First-principles data

r²SCAN+rVV10 gives an N atom (in C6H18N3Si; bonded to 2 C and Si; N-C 1.45 Å, N-Si 1.72 Å) of reacted SiH(NMe2)3 (split into C6H18N3Si (on Si) and H (on Ni)) on clean NiSi(010) surface (indexed in Pnma with b as the shortest axis) (at a coverage of 0.89/nm²) (remark: the thin slab distorts; the surface is metastable, as it has a lower form; other products may be lower) a vertical distance above the highest heavy atom of the adsorbate-free surface of 3.5 Å. HSE06 on r²SCAN geometries predicts that an O atom (bonded to 3 Ga; 3.51 Å from the defect) at an O vacancy (charge +2; the missing O was bonded to 3 Ga; nearest metals Ga at 1.7 Å, Ga at 2.1 Å, Ga at 2.2 Å, Ga at 2.4 Å and Ga at 3.2 Å) in non-crystalline In-Ga oxide of metal composition In:Ga = 1:5 (remark: such values missed their lab check; a learned potential made the glass) has a ¹⁷O quadrupolar coupling constant C_Q of 5.93 MHz.